{"formula": "hexagonal Ti4AlSiC2", "sg": "#187", "case": "(11-20) surface plane, 7.6 Å film", "xc": "N12", "density of states within about 0.2 eV of the Fermi level [states/eV per atom]": 0.608}